Computed values

We ran PBEsol on the Σ89 (850)[001] symmetric tilt grain boundary in fcc Rh (remark: the same calculation in r2SCAN missed its lab check) and found that its grain-boundary energy, γGB is 1.766 J/m².

We ran r2SCAN on the (-1 1 -8)/(7 1 2) asymmetric GB (θ = 65°) of MoSi2 (C11b) (remark: not checked against measurements) and found that its grain-boundary energy γGB is 2.24 J/m².

When the Σ13 (320)[001] symmetric tilt grain boundary in rutile TiO2 is calculated with r2SCAN (remark: not checked against measurements; may depend on the cell's size), the grain-boundary energy, γGB is 1.063 J/m² and the GB excess volume per unit area is 0.73 Å.

When the [1-10] STGB Σ99(771) of fcc-Ir is calculated with RPBE (remark: the same calculation in r2SCAN missed its lab check), the grain-boundary energy, γGB is 1.237 J/m².

We ran PBEsol on the (111)[1-10] symmetric tilt grain boundary in rutile SnO2 (remark: not checked against measurements) and found that its grain-boundary energy, γGB is 0.902 J/m².

We ran r2SCAN on the Σ27 (552)[1-10] symmetric tilt grain boundary in CsCl-type RuAl (remark: not checked against measurements) and found that its grain-boundary energy γGB is 1.704 J/m² and its excess volume per area, ΔV/A is 0.41 Å.

When the Σ37 (750)[001] symmetric tilt grain boundary in fcc Cu is calculated with RPBE (remark: the same calculation in r2SCAN missed its lab check), the grain-boundary energy, γGB is 0.637 J/m².

When the (111)[1-10] symmetric tilt grain boundary in β-Sn is calculated with RPBE (remark: the same calculation in r2SCAN missed its lab check), the grain-boundary energy, γGB is 0.153 J/m².

We ran RPBE on the asymmetric 40.5° grain boundary (5 -14 3)/(-5 -13 6) (Σ23) in bcc Mo (remark: not checked against measurements) and found that its grain-boundary energy γGB is 1.89 J/m².

When the Σ21 (4-21)[11-2] symmetric tilt grain boundary in diamond-cubic C is calculated with r2SCAN (remark: not checked against measurements), the grain-boundary energy, γGB is 4.295 J/m² and the GB excess volume per unit area is 0.16 Å.

We ran PBEsol on the Σ11 (332)[1-10] symmetric tilt grain boundary in bcc Nb (remark: the same calculation in r2SCAN missed its lab check) and found that its grain-boundary energy, γGB is 1.176 J/m².

When the Σ43 (335)[1-10] symmetric tilt grain boundary in rock-salt TiC is calculated with PBEsol (remark: not checked against measurements), the grain-boundary energy, γGB is 1.938 J/m².

We ran PBEsol on the Σ41 (443)[1-10] symmetric tilt grain boundary in bcc Ta (remark: the same calculation in r2SCAN missed its lab check; may depend on the cell's size) and found that its grain-boundary energy, γGB is 1.456 J/m².

We ran PBEsol on the Σ27 (552)[1-10] symmetric tilt grain boundary in fcc Al (remark: the same calculation in r2SCAN missed its lab check) and found that its grain-boundary energy, γGB is 0.553 J/m².

We ran RPBE on the Σ = 57 (227)/[1-10] symmetrical tilt boundary in BCC tungsten (remark: the same calculation in r2SCAN missed its lab check) and found that its grain-boundary energy, γGB is 2.468 J/m².

When the Σ5 (430)/(100)[001] asymmetric tilt grain boundary in rock-salt MgO is calculated with HSE06 (remark: not checked against measurements), the grain-boundary energy, γGB is 1.694 J/m².